LaAgZn$_2$ in Fm$\bar{3}$m, No. 225, (110) face, 12.1-Å-thick slab; SevenNet-l3i5 (machine-learned potential); surface energy: 0.50 J m⁻²
Sr$_4$GeS$_5$ in I4, No. 79, neutral S antisite on the Ge site, 40 atoms per supercell, pure elements as reference; PET-MAD-S 1.6 (machine-learned potential); formation energy E$_f$: 2.05 eV
MgLa$_2$YO in P4/mmm, No. 123; DFT (LDA); electronic DOS in a window of about ±0.4 eV centered on the Fermi energy: 0.801 states/eV per atom
FePt3 in I4/mmm, neutral Fe vacancy, 32-atom cell; DFT (r2SCAN); electronic DOS in a window of about ±0.4 eV centered on the Fermi energy: 0.915 states/eV per atom; DOS spin polarization near E$_F$: -13.88 %; total spin moment m$_s$ of the cell: 30.7 μ_B; maximum site-projected spin moment: 3.437 μ_B